{"formula": "La2PtAs2", "sg": "P63/mmc", "xc": "PET-OMAD-S (machine-learned potential)", "K0 [GPa]": 87}
{"formula": "Rb2NaCoH6", "sg": "P-3m1", "xc": "HSEsol", "volume [Å3/atom]": 16.2}
{"formula": "BaP2O4H4", "sg": "Ccce", "case": "uniaxial ε_[001] = +1%, ε⊥ = 0", "xc": "r²SCAN+D3(BJ)", "conduction-band effective mass [m0]": 0.72}
{"formula": "Cs2RbCoO6", "sg": "Fm-3m", "xc": "PBEsol", "volume [Å3/atom]": 18.7}
{"formula": "Cr4VSe8", "sg": "P-3m1", "xc": "SevenNet-l3i5 (machine-learned potential)", "volume [Å3/atom]": 20.6}
{"formula": "SnMoSeTe3", "sg": "P-6m2", "xc": "MS-PBEl", "remark": "doubtful: it includes the strain energy of another functional's geometry", "formation energy from the elements [eV atom⁻¹]": -0.10}
{"formula": "1T-HfSe2", "sg": "P-3m1", "case": "uniaxial ε_[1-100] = +4.5%, ε⊥ = 0", "xc": "rev-vdW-DF2", "harmonic mean of the directional hole effective masses [m0]": 0.322, "uniaxial stress (tension positive) [GPa]": 4.797}
{"formula": "Sc4GeSe3", "sg": "P2/c", "xc": "SevenNet-0 (machine-learned potential)", "volume [Å3/atom]": 21.0}
{"formula": "Pb2Zn2STe3", "sg": "C2/m", "xc": "MACE-MPA-0 (machine-learned potential)", "volume [Å3/atom]": 32.0}
{"formula": "Pt2Cu3", "sg": "R-3m", "xc": "PET-OMat-S (machine-learned potential)", "K0 [GPa]": 181}
{"formula": "SnGe4SiN8", "sg": "Pm", "case": "[100]–[010] shear strain: +5.4%", "xc": "PBEsol", "conduction-band effective mass [m0]": 0.26}
{"formula": "AlSiSbN4", "sg": "R3", "xc": "PET-MAD-S 1.6 (machine-learned potential)", "formation energy from the elements [eV atom⁻¹]": -0.35}